Al3AgZr2 (R-3m, rhombohedral) was studied in r²SCAN, where its lightness (L*) equals 76, its color coordinate a* equals 0.00, its CIELAB b* equals 1 and its chroma in the CIE L*a*b* colour space equals 1.

Within r²SCAN, BiRu3La6 (P21/m, monoclinic) is found to have a La 5d PDOS at E_F (states/eV/La atom) of 0.58, a La 4f PDOS at E_F (states/eV/La atom) of 0.042, a Ru 4d PDOS at E_F (states/eV/Ru atom) of 0.18, a Bi 6s PDOS at E_F (states/eV/Bi atom) of 0.011 and a Bi 6p PDOS at E_F (states/eV/Bi atom) of 0.15.

Rh4NiCa2Sb3 (P-4m2, tetragonal) was studied in r²SCAN, where its ω_p equals 3.19 eV, its root-mean-square Fermi velocity equals 3.64 ×10⁵ m/s, its ρ_0λ product equals 19.9 ×10⁻¹⁶ Ω m², its lowest plasma frequency ω_p equals 2.81 eV, its Drude plasma energy (maximum over directions) equals 3.36 eV and its resistivity × MFP along the best axis equals 17.9 ×10⁻¹⁶ Ω m².

SnCaB (P-6m2, hexagonal) was studied in r²SCAN, where its reflection dip wavelength λ_dip equals 580 nm and its minimum reflectance of the dip equals 27 %.